formula; space group; system; experimental value; theory; remark; result
Bi2PdO4; P4/ncc; -; -; r2SCAN meta-GGA; -; highest polar longitudinal frequency 581 cm-1
gallium selenate (Ga2(SeO4)3); R-3, rhombohedral; -; -; r2SCAN meta-GGA; -; "rms displacement along one axis at 298 K (Ga) 0.080 Å; rms displacement along one axis at 298 K (Se) 0.077 Å; rms displacement along one axis at 298 K (O) 0.113 Å"
SrNiSi2O6; C2/c; -; -; r2SCAN+U; -; isochoric specific heat at 298 K 0.567 J/(g K)
L10 CoNi; -; -; CoNi (Fm-3m): resistivity 24 μΩ cm (298 K); DFT (PBEsol); -; resistivity at 300 K 1.9 μΩ cm
BaSrAl4O8; Imm2, orthorhombic; -; -; r2SCAN meta-GGA; signs depend on the cell's orientation; "piezoelectric stress coefficient (e15) 0.10 C/m²; piezoelectric stress coefficient (e24) 0.01 C/m²; piezoelectric stress coefficient (e31) -0.14 C/m²; piezoelectric stress coefficient (e32) 0.21 C/m²; piezoelectric stress coefficient (e33) -1.19 C/m²"
high-temperature lithium tetrahydroborate; -; -; -; r2SCAN meta-GGA; -; largest electrons' part of the Pockels coefficient 0.08 pm/V
Ca2GaRhO5; Cmc21, orthorhombic; at 300 K; -; r2SCAN meta-GGA; -; "frequency below which heat is carried in 100 nm grains (50%) 114 cm-1; frequency below which heat is carried in 100 nm grains (90%) 267 cm-1"
LaScGe2O7; C2, monoclinic; electrons in the conduction band; -; r2SCAN with spin–orbit coupling; -; "Seebeck coefficient at 300 K (doping 1e+18 per cm³) -406 μV/K; Seebeck coefficient at 300 K (doping 1e+19 per cm³) -215 μV/K; Seebeck coefficient at 300 K (doping 1e+20 per cm³) -70 μV/K"
Bi14Mo5O36; C2, monoclinic; -; -; HSE06 hybrid DFT; -; "electronic permittivity 5.05; refractive index 2.25; birefringence 0.013; reflectance below the gap 0.148; electronic polarisability 115 Å³ per formula unit"
K2YF5; Pnma; holes; -; r2SCAN with spin–orbit coupling; The holes are so heavy that they may hop rather than move in bands, which the calculation assumes; "Seebeck coefficient at 300 K (doping 1e+18 per cm³) 786 μV/K; Seebeck coefficient at 300 K (doping 1e+19 per cm³) 588 μV/K; Seebeck coefficient at 300 K (doping 1e+20 per cm³) 389 μV/K; Seebeck coefficient at 300 K (doping 1e+21 per cm³) 188 μV/K"
MnFeSe2; P-4m2; at 300 K; -; r2SCAN+rVV10; -; "median speed (heat carriers along the best direction) 1.5 km/s; median lifetime (heat carriers along the best direction) 24 ps"
BaRhSbO6; P312, trigonal; -; -; HSE06 hybrid DFT; -; "electronic permittivity 4.67; refractive index 2.16; birefringence 0.441; reflectance below the gap 0.135; electronic polarisability 18.2 Å³ per formula unit"
La2O2Te; I4/mmm; -; -; r2SCAN meta-GGA; -; highest polar longitudinal frequency 522 cm-1
hexagonal copper monoselenide; -; electrons in the conduction band; -; r2SCAN with spin–orbit coupling; The undoped crystal's own electrons and holes change the coefficient by 10 μV/K or more up to 10²¹ per cm³ at 300 K, up to 10²¹ at 600 K and up to 10²¹ at 900 K, and the second set's often at heavier doping and lower temperature too. Those values, of which some even have their sign reversed, hang on the overlap, and on giving electrons and holes the same relaxation time. r2SCAN can close a real gap; "Seebeck coefficient at 900 K (doping 1e+18 per cm³) 25 μV/K; Seebeck coefficient at 900 K (doping 1e+19 per cm³) 25 μV/K; Seebeck coefficient at 900 K (doping 1e+20 per cm³) 25 μV/K; Seebeck coefficient at 900 K (doping 1e+21 per cm³) 29 μV/K"
SrTiV2O8; C2/m, monoclinic; hole-type charge carriers; -; HSE06 with spin–orbit coupling; -; "Seebeck coefficient at 300 K (doping 1e+18 per cm³) 632 μV/K; Seebeck coefficient at 300 K (doping 1e+19 per cm³) 434 μV/K; Seebeck coefficient at 300 K (doping 1e+20 per cm³) 240 μV/K; Seebeck coefficient at 300 K (doping 1e+21 per cm³) 81 μV/K"
Sr6YAl(BO3)6; R-3; -; -; r2SCAN meta-GGA; -; "strongest infrared line 1220 cm-1; strongest infrared line's intensity 5709 km/mol; total infrared intensity 23338 km/mol; highest polar longitudinal frequency 1355 cm-1"